Simulation summary

Formula & Case & Functional & Remark & Shift of the electron barrier (positive if the effective work function rises) [eV] \\
\hline
Si_Ti in the Ti3AlC(001)–m-HfO2(001)–Ti3AlC(001) capacitor stack & in the terminating plane of the electrode at interface 1, site with 4 Al, 1 C and 1 O bonded neighbors, sheet density 7.5×10¹³ cm⁻² & LAK & one site in one model; includes another atom's leaving its site; only its sign was checked against measurements & 0.08 \\
F on O's site in a stack of amorphous HfO2 between TiN(001) electrodes with 5.2 more O per nm² & mixed Hf/Ti site (1 Hf, 1 Ti), 1.9 Å from the electrode's outermost plane at interface 1, 8.6×10¹³ cm⁻² & DFT-PBEsol & one site in one model; only its sign was checked against measurements & -0.09 \\